Computed values

Calculations on tetragonal Ag7TlSe [P4/nmm] with r2SCAN yield an Allen-Dynes logarithmic average frequency ωln calculated with the r2SCAN functional of 8.2 meV and a r2SCAN-calculated λ × mean-squared phonon energy of 40 meV².
With r²SCAN+rVV10, we obtain for RbAu [F-43m] a calculated E_gap of 3.08 eV.
Calculations on a (221) slab of cubic AgGa3 [Pm-3m] with r²SCAN+rVV10 yield a surface energy of 0.62 J m⁻².
With r2SCAN, we obtain for orthorhombic CuTaWSe4 [Pmn21] a density of 8.87 g/cm^3, an E_compound − E_competing phases of 61 meV per atom and a cohesive energy of 4.89 eV atom⁻¹.